DFT results

Compound, Symmetry, observed, Theory, Result
SnRa₂Rb₄As₄, Cc, -, r2SCANh, computed min. direct gap 1.09 eV; computed E_gap with SO coupling 1.07 eV; D_calc 4.74 g/cm3
TaSeBr, P-1, -, HSE06, computed min. direct gap 0.78 eV
Sc₂LiSbO₆, Pmn2₁, -, PBEsol, computed min. direct gap 3.69 eV
perovskite yttrium scandate, -, "density 4.931 g/cm³ (perovskite, from unit-cell volume)", HSE06, computed min. direct gap 6.37 eV; D_calc 4.95 g/cm3; E_hull (compound itself excluded from the hull) 30 meV per atom
TaZnO₃F, P-1, -, HSE06, computed min. direct gap 5.97 eV
Li6O2(O2), P-3m1, -, r2SCANh, computed min. direct gap 5.25 eV; D_calc 2.11 g/cm3; E_hull (compound itself excluded from the hull) 46 meV per atom
Li2CrO4, I-42d, -, HSE06, computed min. direct gap 4.09 eV
RuCrLa₂O₆, P2₁/c, -, r2SCAN, computed min. direct gap 0.40 eV